First-principles data

When an In atom (bonded to 6 O; 3.97 Å from the defect) at interstitial H (charge -1; as H on metal; nearest metals In at 1.8 Å, In at 2.3 Å, In at 2.5 Å, In at 3.1 Å and In at 3.1 Å) in a-In-Zn-O (cation ratio In:Zn = 5:1) is calculated with r²SCAN (remark: such values missed their lab check, which had only other elements; a learned potential made the glass; usually not the lowest form at this charge; includes a lasting rearrangement of the glass), the nuclear quadrupole interaction constant C_Q(¹¹⁵In) is 311 MHz and the η_Q is 0.55.
When an In atom (bonded to 6 O at 2.03 to 2.33 Å) in amorphous In-Ga-Zn-O (In:Ga:Zn = 3:1:1) (defect-free, quenched sample 8) is calculated with r²SCAN with semicore states (remark: such values missed their lab check, which had only other elements; a learned potential made the glass), the nuclear quadrupole interaction constant C_Q(¹¹⁵In) is 166 MHz.
When an In atom (bonded to 6 O at 2.16 to 2.29 Å) in amorphous In-Ga-Zn-O (In:Ga:Zn = 3:2:1) (defect-free, quenched sample 3) is calculated with r²SCAN with semicore states (remark: such values missed their lab check, which had only other elements; a learned potential made the glass), the nuclear quadrupole interaction constant C_Q(¹¹⁵In) is -185 MHz.
When an In atom (bonded to 6 O; 3.71 Å from the defect) at an O vacancy (charge +2; the missing O was bonded to 3 In; nearest metals In at 2.3 Å, In at 2.7 Å, In at 2.8 Å, Zn at 2.9 Å and Zn at 3.0 Å) in a-In-Zn-O (cation ratio In:Zn = 2:1) is calculated with r²SCAN (remark: such values missed their lab check, which had only other elements; a learned potential made the glass; includes a lasting rearrangement of the glass; the sign means little, as η is near 1), the nuclear quadrupole interaction constant C_Q(¹¹⁵In) is -136 MHz and the η_Q is 0.92.
When an In atom (bonded to 6 O at 2.01 to 2.40 Å) in amorphous In-Ga-Zn-O (In:Ga:Zn = 10:1:1) (defect-free, quenched sample 7) is calculated with r²SCAN with semicore states (remark: such values missed their lab check, which had only other elements; a learned potential made the glass), the nuclear quadrupole interaction constant C_Q(¹¹⁵In) is 264 MHz.
We ran LAK on r²SCAN geometries on an In atom (bonded to 6 O at 2.06 to 2.53 Å) in a-In-Ga-O (cation ratio In:Ga = 2:1) (defect-free, quenched sample 3) (remark: such values missed their lab check, which had only other elements; a learned potential made the glass; the sign means little, as η is near 1) and found that its nuclear quadrupole interaction constant C_Q(¹¹⁵In) is -174 MHz.
When an In atom (bonded to 6 O; 3.10 Å from the defect) at interstitial H (charge -1; as a hydroxyl; nearest metals Ga at 2.3 Å, Ga at 2.4 Å, In at 2.8 Å, In at 3.0 Å and In at 3.1 Å) in amorphous In-Ga oxide (In:Ga = 3:1) is calculated with LAK on r²SCAN geometries (remark: such values missed their lab check, which had only other elements; a learned potential made the glass; it may ionize in a larger cell; metals trap two of the electrons, and in HSE06 such forms are almost never as stable as charge +1), the nuclear quadrupole interaction constant C_Q(¹¹⁵In) is 93 MHz.
We ran LAK on r²SCAN geometries on an In atom (bonded to 5 O; to 6 O without the defect; 3.26 Å from the defect) at interstitial H (charge +1; as a hydroxyl; nearest metals Zn at 2.3 Å, In at 2.7 Å, Zn at 2.8 Å, In at 2.9 Å and Zn at 3.0 Å) in a-In-Zn-O (cation ratio In:Zn = 1:2) (remark: such values missed their lab check, which had only other elements; a learned potential made the glass; includes a lasting rearrangement of the glass) and found that its nuclear quadrupole interaction constant C_Q(¹¹⁵In) is 177 MHz.